formula	space group	system	functional	remark	result
F5 O4 Rb1 W2(001) surface	P2/c, No. 13	-	DD-RSH-CAM, as a correction to r²SCAN+rVV10	-	ionisation energy (DD-RSH-CAM) 11.95 eV; electron affinity χ calculated with DD-RSH-CAM 5.20 eV
K3 Na1 O8 Se2(001) surface	C2/c, No. 15	-	r²SCAN	-	surface energy per unit area 0.38 J m⁻²
antiperovskite Sr$_{3}$GeO	Pnma, No. 62	-	r²SCAN	-	shear modulus μ 36 GPa; modulus of elasticity 86 GPa
SrNi4B	P6/mmm	(20-21) surface, no spin	r²SCAN	-	surface energy per unit area 1.65 J m⁻²
TiSi2-type TiGe$_{2}$	-	-	r²SCAN	-	net magnetization 0.00 μ_B/atom
Al1 Ga1 O3	R3c, No. 161	-	HSE06	-	net magnetization 0.00 μ_B/atom
Co3Ni	Pm-3m	(100) surface	r²SCAN	-	surface energy per unit area 2.51 J m⁻²
epsilon-Fe$_{5}$Al$_{8}$(211) surface	-	-	r²SCAN	-	surface energy per unit area 1.72 J m⁻²
Nb1 Rb3 S3 Te1	F$\bar{4}$3m, No. 216	-	r²SCAN+rVV10	-	net magnetization 0.00 μ_B/atom
Ca1 In3 Na3 O9 Sr2	C2, No. 5	$\mathrm{H_{i}}$	the study of a defect in HSE06 (with r²SCAN's lattice and size correction)	-	E$_{f}$(H_i⁺, E$_{F}$ = E$_{VBM}$) from HSE06 referenced to H$_{2}$(g) -1.78 eV
Co1 Nb5(151) surface	Cmmm, No. 65	no spin	r²SCAN	-	surface energy per unit area 2.43 J m⁻²
Al1 Cu1 La2 O6	Pmna, No. 53	-	r²SCAN	-	density ρ 6.87 g/cc; ΔE vs. competing phases 19 meV atom⁻¹; cohesion energy 6.16 eV atom⁻¹
C19 Hf26 Mo2 N13 Ta4	P4/mmm, No. 123	-	r²SCAN	-	shear modulus μ 186 GPa; modulus of elasticity 454 GPa
Mg1 Mo1 Na1 O6 Y1(110) surface	Pc, No. 7	-	r²SCAN	-	surface energy per unit area 1.22 J m⁻²
Al2 S3(01$\bar{1}$2) surface	R3m, No. 160	-	r²SCAN+rVV10	perhaps lowered by a distortion	surface energy per unit area 0.78 J m⁻²
KSc2ThTe2	P4/mmm	-	r²SCAN	-	theoretical E$_{g}$ 0.00 eV
Fe1 O16 Sn2 Ti5	C2/m, No. 12	-	r²SCAN+U	-	average volume per atom 10.8 Å^3/atom
Li4CaO	I4/mmm	-	r²SCAN	-	B$_{0}$ 21 GPa
Ni7 Pt1 Si8	P$\bar{1}$, No. 2	-	r²SCAN	-	density ρ 6.99 g/cc; ΔE vs. competing phases 6 meV atom⁻¹; cohesion energy 5.22 eV atom⁻¹; DOS at E$_{F}$ 0.27 per eV per atom
Al1 O3 Pm1	R$\bar{3}$c, No. 167	-	r²SCAN	4f moments left out	net magnetization 0.00 μ_B/atom
C1 Cl4 Cu1 Ga1 O1	P$\bar{1}$, No. 2	-	r²SCAN+rVV10	-	density ρ 2.77 g/cc; ΔE vs. competing phases 75 meV atom⁻¹; cohesion energy 3.92 eV atom⁻¹
Sc12Hf11WN24	P-6m2	-	r²SCAN	-	B$_{0}$ 251 GPa
Cu3 Li1 Si1 Te4	P$\bar{4}$3m, No. 215	-	PBEsol	-	B$_{0}$ 58 GPa
Mo3Fe3SiP2	P-62m	-	r²SCAN	-	average volume per atom 12.5 Å^3/atom
Cr3 Ga1 Mn2 S8	R$\bar{3}$m, No. 166	-	r²SCAN	-	theoretical E$_{g}$ 1.11 eV
CrGeSbO6	P42nm	-	r²SCAN+U	-	ECS flatness 1; mean surface energy of the equilibrium morphology 1.59 J m⁻²
Ni1 O10 Ti4	I4$_{1}$/a, No. 88	-	r²SCAN	-	net magnetization 0.00 μ_B/atom
As2 Ca1 O6(110) surface	C2/c, No. 15	-	r²SCAN	-	surface energy per unit area 0.51 J m⁻²
C6 Ga2 Zr9	P$\bar{3}$m1, No. 164	-	r²SCAN	-	formation energy -0.89 eV atom⁻¹
As3 B1 O12 Sc2	P6$_{3}$/m, No. 176	$\mathrm{V_{O}}$ (q = 0), O-rich	r²SCAN	-	E$_{f}$ 2.57 eV
Nb5 S4	I4/m, No. 87	-	r²SCAN	-	density ρ 6.33 g/cc; ΔE vs. competing phases 12 meV atom⁻¹; cohesion energy 5.91 eV atom⁻¹; DOS at E$_{F}$ 0.53 per eV per atom
P20S3	Pc	-	r²SCAN+rVV10	-	average volume per atom 21.0 Å^3/atom